compound  system  functional  volume [Å^3/atom]
stannite-type ZnCu2GeTe4  +3% axial strain in the [001] direction  DFT (PBEsol)  27